Calculated properties

monoclinic ZnNaRbS2 (C2/c, monoclinic) by BLYP+D3(BJ) → hole effective mass (harmonic mean over directions) 1.161 m₀
rhombohedral AuK2Cs3Sb2 (R-3m, rhombohedral) by rVV10 → hole effective mass (harmonic mean over directions) 0.935 m₀
monoclinic Th4N4ClF3 (Cm, monoclinic) by DFT-r2SCAN → hole effective mass (harmonic mean over directions) 1.101 m₀, highest Γ-point phonon frequency of the simulation cell 635.1 cm-1
tetragonal AuNaLi2O (P4/mmm, tetragonal) by DFT-r2SCAN → hole effective mass (harmonic mean over directions) 0.414 m₀